We ran r²SCAN on the neutral Ga vacancy in Zr5Ga2C3 in R-3m (Ga-rich growth conditions) and found that its energy of formation is 2.4 eV.
When the neutral O vacancy in Mg3RuO6 in R-3 (O-rich growth conditions) is calculated with r²SCAN, the energy of formation is 0.4 eV.
When the neutral S vacancy in ScIn3S6 in R3 (S-rich growth conditions) is calculated with r²SCAN, the energy of formation is 2.5 eV.
When the neutral Zn vacancy in Y3Au4Zn2 in Amm2 (Zn-rich growth conditions) is calculated with r²SCAN, the energy of formation is 1.4 eV.
We ran HSE on a neutral O vacancy in La2W3O12 in C2/c (O-rich) and found that its energy of formation is 4.5 eV.
When the neutral Cu vacancy in IrCuB in Fdd2 (Cu-rich growth conditions) is calculated with r²SCAN, the energy of formation is 0.7 eV.
We ran r²SCAN on the neutral N vacancy in MgHf4N5 in C2/m (N-rich growth conditions) and found that its energy of formation is 3.9 eV.
When the neutral Ni vacancy in FeCo4Ni8 in I4/m (Ni-rich growth conditions) is calculated with r²SCAN, the energy of formation is 1.6 eV.
When the neutral O vacancy in Li4Ni3Sn3Nb2O16 in Cm (O-rich growth conditions) is calculated with r²SCAN+U, the energy of formation is 3.9 eV.
We ran r²SCAN+rVV10 on the neutral Zn vacancy in K2Zn3Te4 in Ibam (Zn-rich growth conditions) and found that its energy of formation is 1.7 eV.
When the neutral C vacancy in rock salt zirconium(IV) carbide (C-rich growth conditions) is calculated with r²SCAN, the energy of formation is 1.2 eV.
We ran r²SCAN on the neutral N vacancy in Ca4HfN4 in P-1 (N-rich growth conditions) and found that its energy of formation is 3.0 eV.
When the neutral O vacancy in Ag4(SO4)Te in P213 (O-rich growth conditions) is calculated with r²SCAN, the energy of formation is 2.5 eV.
When the neutral Ag vacancy in Ag2Ga2TeS3 in C2 (Ag-rich growth conditions) is calculated with r²SCAN+rVV10, the energy of formation is 0.8 eV.
When the neutral La vacancy in LaAu3Ge2 in C2/m (La-rich growth conditions) is calculated with r²SCAN, the energy of formation is 4.3 eV.
We ran r²SCAN on a neutral Bi vacancy in AgBiCl4 in C2/c (Bi-rich) and found that its energy of formation is 4.8 eV.
We ran r²SCAN+U on a neutral Mo vacancy in beta′-MoO3 in P21/c (Mo-rich) and found that its energy of formation is 10.4 eV.
We ran r²SCAN+rVV10 on the neutral Se vacancy in Bi4Cu4Se9 in Pnma (Se-rich growth conditions) and found that its energy of formation is 1.1 eV.
When the neutral Te vacancy in Cs2AgNbTe4 in Fddd (Te-rich growth conditions) is calculated with r²SCAN+rVV10, the energy of formation is 2.9 eV.
We ran r²SCAN on the neutral O vacancy in GdYO2 in P63/mmc (O-rich growth conditions) and found that its energy of formation is 6.9 eV.
We ran r²SCAN+U on the neutral O vacancy in clinopyroxene SrMnGe2O6 (O-rich growth conditions) and found that its energy of formation is 3.6 eV.
We ran HSE on the neutral O vacancy in Pb4Zr3TiO12 (PZT 75/25) in I4mm (O-rich growth conditions) and found that its energy of formation is 4.7 eV.
When the neutral W vacancy in WRu2 in I41/amd (W-rich growth conditions) is calculated with r²SCAN, the energy of formation is 3.0 eV.
When the neutral Zn vacancy in CdZn2Se3 in Cc (Zn-rich growth conditions) is calculated with r²SCAN+rVV10, the energy of formation is 3.7 eV.